Calculated properties

crystal	symmetry	system	functional	remark	result
BaRhO6I	P312, #149	+6.75% shear deformation between [11-20] and [0001]	PBEsol	without LO-TO splitting	highest zone-center phonon 658 cm⁻¹
CsMg4PAs2	P4/mmm, #123	(100)-plane biaxial strain: +1%	HSE06	-	theoretical band gap 1.98 eV
Na2HgGeTeSSe2	P1	-	PET-OMAD-S (machine-learned potential)	-	volume 26.7 Å³ per atom
Pd6HfSn	Fm-3m, #225	-	LDA	-	longitudinal speed of sound in a polycrystal 5.058 km/s; transverse speed of sound in a polycrystal 2.627 km/s; elastic Debye temperature 353.7 K
GeSiC	P3m1, #156	under 6 GPa	GFN1-xTB (tight binding)	-	density of states within about 0.2 eV of the Fermi level 0.216 states/eV per atom
beta-HfMo2O8	C2/c	-3% uniaxial strain along [100]	HSE06	-	theoretical band gap 4.45 eV
ZrNi2P2	I4/mmm	-1% biaxial strain in the (100) plane	MS-B86bl	-	theoretical band gap 0.00 eV
HgMn3STe3	Amm2, #38	-	r2SCAN	not the ground state; without LO-TO splitting	highest zone-center phonon 282 cm⁻¹
TiCuPt	P6_3/mmc, #194	fixed TiIrPt cell	LDA	-	density of states within about 0.2 eV of the Fermi level 0.778 states/eV per atom
IrCuAl2	Cmme, #67	-	HSE06	-	formation energy -0.80 eV per atom
Ni3In	I4/mmm, #139	-	MS-PBEl	-	density of states within about 0.2 eV of the Fermi level 1.502 states/eV per atom; mean Fermi velocity 1.756 10⁵ m/s
Ba2Zn2SiPb	P-6m2, #187	+2.25% shear deformation between [1-100] and [11-20]	PET-OMat-S (machine-learned potential)	without LO-TO splitting	highest zone-center phonon 211 cm⁻¹